Relaxed structures from a DFT study of the gas-phase ligand exchange MoCl4 + Al(C2H5)3 → Mo(C2H5)Cl3 + Al(C2H5)2Cl

They can include metastable forms and fragments. Learned potentials proposed many of the starting structures.

The products' complex (1 Al, 6 C, 4 Cl, 15 H and 1 Mo atoms, triplet), relaxed in ωB97X-D3(BJ):
27
pbc="F F F"
Mo -1.74 0.464 1.044
Cl -3.833 -0.465 1.227
Cl -1.504 0.887 3.225
Cl 0.562 1.369 0.571
Cl -0.799 -1.582 0.146
Al 1.337 -0.686 0.017
C 1.822 -0.694 -1.87
H 2.007 -1.741 -2.172
H 2.8 -0.188 -1.978
C 0.795 -0.05 -2.812
H 0.626 1.01 -2.557
H 1.109 -0.083 -3.869
H -0.182 -0.559 -2.753
C 2.331 -1.425 1.515
H 2.522 -2.495 1.306
H 3.331 -0.954 1.537
C 1.645 -1.268 2.881
H 1.485 -0.207 3.133
H 2.233 -1.713 3.7
H 0.654 -1.75 2.896
C -2.422 2.149 0.084
H -3.421 2.422 0.448
H -1.727 2.996 0.103
C -2.421 1.345 -1.199
H -1.731 1.743 -1.954
H -3.427 1.191 -1.611
H -2.052 0.285 -1.058

An intermediate (1 Al, 6 C, 4 Cl, 15 H and 1 Mo atoms, triplet), relaxed in ωB97X-D3(BJ):
27
pbc="F F F"
Mo 0 -1.932 -1.729
Cl 1.636 -2.202 -3.213
Cl -0.08 -3.509 -0.151
Cl -1.635 -2.841 -3.035
Cl -1.111 0.119 -1.782
Al 0.049 0.205 0.266
C -1.128 -0.688 1.557
H -0.648 -1.605 1.94
H -1.181 -0.002 2.424
C -2.556 -1.005 1.085
H -3.182 -1.418 1.894
H -2.568 -1.744 0.266
H -3.068 -0.106 0.704
C 1.709 -0.848 -0.359
H 2.018 -1.888 -0.544
H 1.885 -0.837 0.743
C 2.678 0.117 -1.064
H 2.798 1.05 -0.497
H 3.677 -0.33 -1.186
H 2.321 0.395 -2.068
C 0.467 2.104 0.449
H 1.241 2.252 1.225
H 0.901 2.502 -0.484
C -0.799 2.897 0.817
H -0.607 3.977 0.929
H -1.582 2.79 0.047
H -1.238 2.546 1.766

An intermediate (1 Al, 6 C, 4 Cl, 15 H and 1 Mo atoms, triplet), relaxed in ωB97X-V:
27
pbc="F F F"
Mo -1.63 1.795 0.129
Cl 0.573 2.036 1.537
Cl -2.7 1.914 2.133
Cl -3.377 1.238 -1.244
Cl -1.562 3.969 -0.498
Al 0.397 0.103 0.483
C -1.38 -0.699 0.935
H -2.425 -0.401 0.739
H -1.253 -1.553 0.235
C -1.246 -1.173 2.396
H -1.989 -1.948 2.643
H -1.389 -0.337 3.098
H -0.25 -1.609 2.6
C 1.989 -1.008 0.396
H 1.712 -2.035 0.093
H 2.374 -1.104 1.43
C 3.101 -0.463 -0.517
H 3.406 0.557 -0.226
H 4.008 -1.092 -0.486
H 2.781 -0.418 -1.573
C -0.106 1.001 -1.376
H -0.533 1.888 -1.886
H 0.971 1.283 -1.342
C -0.327 -0.243 -2.25
H 0.115 -0.099 -3.25
H 0.142 -1.151 -1.829
H -1.401 -0.45 -2.372

An intermediate (1 Al, 6 C, 4 Cl, 15 H and 1 Mo atoms, triplet), relaxed in ωB97X-D3(BJ):
27
pbc="F F F"
Mo -1.018 -2.37 -0.37
Cl 0.778 -3.09 -1.48
Cl -1.657 -3.662 1.328
Cl -2.539 -3.2 -1.855
Cl -2.016 -0.271 -0.539
Al 0.2 0.26 0.063
C 1.185 0.35 -1.629
H 1.766 1.29 -1.578
H 1.937 -0.456 -1.681
C 0.339 0.356 -2.912
H 0.95 0.508 -3.817
H -0.422 1.155 -2.895
H -0.206 -0.594 -3.052
C 0.538 -1.396 1.244
H 1.579 -1.01 1.136
H 0.771 -2.467 1.137
C 0.011 -1.119 2.664
H -1.087 -1.167 2.711
H 0.401 -1.849 3.389
H 0.303 -0.117 3.01
C -0.031 1.861 1.158
H -0.813 1.71 1.921
H 0.897 2.078 1.719
C -0.393 3.061 0.266
H -0.529 3.993 0.84
H 0.387 3.258 -0.49
H -1.332 2.887 -0.287
